Calculated properties

compound  symmetry  system  theory  remark  result
the reaction Ta((CH3)3CN)(N(CH3)2)* → Ta((CH3)3CN)* + N(CH3)2* on Al-terminated Al3Ta(110)  -  -  harmonic transition-state theory on rev-vdW-DF2  this method missed its lab check on barriers; an earlier saddle may be higher  log10 kf(200 °C) in s⁻¹ 1.3; log10 kf(300 °C) in s⁻¹ 3.3; log10 kf(400 °C) in s⁻¹ 4.7; log10 of the backward rate constant in site⁻¹ s⁻¹ at 300 °C and unit coverages 9.3
monoclinic HfO2  P21/c  Zr on Hf's site next to interstitial H, charge +1  r²SCAN  such values missed their lab check  initial-state O 1s core-level shift ΔEB with respect to the perfect crystal for the atom at 1.2 Å from the defect centre 1.82 eV; initial-state O 1s core-level shift ΔEB with respect to the perfect crystal for the atom at 1.8 Å from the defect centre 0.26 eV; initial-state O 1s core-level binding-energy shift relative to the perfect crystal, averaged over 2 atoms 2.1 Å from the defect center 0.27 eV; initial-state O 1s core-level shift ΔEB with respect to the perfect crystal for the atom at 2.6 Å from the defect centre 0.32 eV; initial-state O 1s core-level shift ΔEB with respect to the perfect crystal for the atom at 2.7 Å from the defect centre 0.32 eV; initial-state O 1s core-level shift ΔEB with respect to the perfect crystal for the atom at 3.1 Å from the defect centre 0.33 eV
bare W(110)  -  (2,4-dimethylpentadienyl)(ethylcyclopentadienyl)ruthenium adsorbed, 1.13 nm² cell  transition-state theory on rev-vdW-DF2//r²SCAN+rVV10  this method missed its lab check on desorption; crowded by its periodic images; the adsorbed molecule has a nearly broken bond  Arrhenius desorption activation energy of the intact molecule at 250 °C 4.00 eV; log10[k_des,mol (s⁻¹)] at 150 °C -27.6; log10[k_des,mol (s⁻¹)] at 250 °C -18.5; log10[k_des,mol (s⁻¹)] at 350 °C -12.3; log10[k_des,mol (s⁻¹)] at 450 °C -7.9
amorphous In-Zn oxide (In:Zn = 1:3)  -  Zn atom (bonded to 4 O; 3.17 Å from the defect) at an O vacancy (charge +2; the missing O was bonded to 1 In and 3 Zn; nearest metals In at 2.1 Å, Zn at 2.3 Å, Zn at 2.7 Å, Zn at 3.1 Å and Zn at 3.2 Å)  r²SCAN  such values missed their lab check; a learned potential made the glass  ⁶⁷Zn quadrupole coupling constant (C_Q) -29.8 MHz; EFG tensor asymmetry 0.39
a-In-Ga-O (cation ratio In:Ga = 1:1)  -  O atom (neighbours In at 2.19 Å (which has 4 O), In at 2.20 Å (5 O), In at 2.21 Å (6 O), In at 2.24 Å (5 O); 2.76 Å from the defect) at an O vacancy (charge 0; the missing O was bonded to 2 In and 1 Ga; nearest metals Ga at 1.7 Å, In at 1.9 Å, In at 2.0 Å, Ga at 3.7 Å and In at 3.7 Å)  LAK on r²SCAN geometries  such values missed their lab check; a learned potential made the glass; the structure isn't a minimum in HSE06  ¹⁷O QCC (C_Q) 1.60 MHz; EFG tensor asymmetry 0.33
zinc-blende SiGe  F-43m  B on Si's site next to a vacancy of Si, an ordered alloy, charge -1, Cs symmetry  r²SCAN  another spin is lower in r2SCAN  mean bond length d_B–Ge from the defect B to its 3 nearest Ge atoms (64-atom host supercell, 1×1×1 k-mesh) 2.133 Å; total spin magnetic moment 2 μ_B
coherent, periodic (001) multilayer of perovskite-phase SrTiO3 and CaTiO3  -  alternating 1 and 1 cation planes, zero stress  HSE06 on r²SCAN+rVV10 geometries  not checked against measurements  relative energy ΔE referenced to 0.5 perovskite SrTiO3 and 0.5 perovskite CaTiO3 60.1 meV per formula unit
gas-phase oxidative addition NbCp(CO)3 + NH3 → NbH(NH2)Cp(CO)3  -  -  transition-state theory with Eckart tunneling on ωB97M-V//ωB97X-D3(BJ)  this method missed its lab check on rates; may be far slower at low pressure  log₁₀ reaction probability per collision (100 °C, high-pressure limit) -9.2; log₁₀ reaction probability per collision (200 °C, high-pressure limit) -8.3; log₁₀ reaction probability per collision (300 °C, high-pressure limit) -7.7; log₁₀ reaction probability per collision (400 °C, high-pressure limit) -7.2
the gas-phase dissociation AlH2I → AlHI + H  -  -  B2GP-PLYP-D3(BJ)//ωB97X-D3(BJ)  not checked against measurements  bond dissociation energy at 0 K 3.39 eV
H3O⁺-mediated Si–C bond hydrolysis in Si(OSiH3)2(OH)–CH3 (low-k SiCOH cluster model) in aqueous solution  -  reactants plus 3 explicit H2O, etchant conc. 1 M, dissociative mechanism  ωB97M-V/SMD//B3LYP-D4  this method missed its lab check; no saddle was found, so a constrained structure stands in for it; in ωB97M-V/SMD it lies below a neighboring minimum, so is no barrier from that side; probably too high, as the hydronium must stay beside the bond  Gibbs energy of the third transition state relative to the separated reactants (Si-O forms, Si-C breaks and H transfer, 25 °C) 182.4 kJ/mol
Pca2₁ ZrO2 with 3.12% Ni on cation sites, compensated by vacancies on 1.56% of O sites  -  σ = 0, Zr31NiO63 SQS (one configuration), homogeneous P reversal through P4_2/nmc  r²SCAN+rVV10  not checked against measurements  energy of the polarization-reversed state with respect to the starting state, for a fixed dopant arrangement 19.2 meV per formula unit; ferroelectric polarization Ps along c, half of the total reversal 2P_s 49.3 μC/cm²
Ga-doped wurtzite Al0.67Sc0.33N with Ga on 16.7% of cation sites  -  film orientation (0001), +1% biaxial strain, Al24Sc16Ga8N48 simulation cell, one quasi-random structure  HSE06 on r²SCAN+rVV10 geometries  this method missed its lab check  calculated band gap (counting any defect levels) 4.33 eV